First-principles data

Crystal & Symmetry & Functional & Total-energy difference E(nonpolar reference) − E(polar) [meV per atom] \\
\hline
orthorhombic copper selenophosphate & Pmn2₁, no. 31 & DFT-r2SCAN & 177 \\
monoclinic Na₂Mo₃Te₃O₁₆ & C2, no. 5 & DFT-r2SCAN & 523 \\
rhombohedral rubidium bromate & R3m, no. 160 & DFT-r2SCAN & 618 \\
CoPS & Pca21 & DFT-r2SCAN & 439 \\
orthorhombic dicesium trisulfide & Cmc2₁, no. 36 & r²SCAN+rVV10 & 302 \\
orthorhombic Rb₂Se₃ & Cmc2₁, no. 36 & r²SCAN+rVV10 & 101 \\
trigonal MgCdTe₂ & P3m1, no. 156 & r²SCAN+rVV10 & 119 \\
rhombohedral thulium(III) formate & R3m, no. 160 & DFT-r2SCAN & 1083 \\